r2SCAN run on Cu3 Mg2 Pt4 in #12 finished: worst-axis ρ_0λ = 15.2 ×10⁻¹⁶ Ω m²
r2SCAN run on Ag2 Au5 Mg2 in #2 finished: worst-axis ρ_0λ = 14.6 ×10⁻¹⁶ Ω m²
r2SCAN run on Nb2NiRh3 in Cmmm finished: worst-axis ρ_0λ = 15.2 ×10⁻¹⁶ Ω m²
r2SCAN run on Cu2 Pt3 Sr1 in #191 finished: worst-axis ρ_0λ = 18.9 ×10⁻¹⁶ Ω m²